Calculations on SrCaCuSi3 [Fmmm, No. 69] with r2SCAN meta-GGA yield an elastic modulus c44 of 37.5 GPa, an elastic modulus c55 of 73.8 GPa and an elastic modulus c66 of 43.0 GPa.
Calculations on Sr6As3N [P21/c, No. 14] with r2SCAN+rVV10 yield an elastic modulus c46 of -3.2 GPa.
With r2SCAN meta-GGA, we obtain for Sc2Zn5Al [Amm2] an elastic modulus c11 of 171 GPa, an elastic modulus c12 of 71.5 GPa, an elastic modulus c13 of 46.9 GPa, an elastic modulus c22 of 86.2 GPa, an elastic modulus c23 of 88.4 GPa and an elastic modulus c33 of 128 GPa.
With r2SCAN meta-GGA, we obtain for Ba2Zn3Ga [Cm, No. 8] an elastic modulus c46 of 6.3 GPa.